First-principles data

Formula  System  Method  Remark  Result
macedonite (TiPbO3)  substitutional vanadium impurity at the Pb site  DFT (r2SCAN)  -  closest vanadium–oxygen distance, charge state +3 1.60 angstrom; off-centre displacement of the V atom at charge +3 0.98 angstrom; closest vanadium–oxygen distance, charge state +1 1.95 angstrom; off-centre displacement of the V atom at charge +1 0.77 angstrom; closest vanadium–oxygen distance, charge state 0 2.00 angstrom; off-centre displacement of the V atom at charge 0 0.90 angstrom
ferroelectric TaLiO3  substitutional vanadium impurity at the Li site  hybrid DFT (HSE06)  this charge state isn't settled  closest vanadium–oxygen distance, charge state +1 2.11 angstrom; off-centre displacement of the V atom at charge +1 0.22 angstrom; closest vanadium–oxygen distance, charge state 0 2.11 angstrom; off-centre displacement of the V atom at charge 0 0.35 angstrom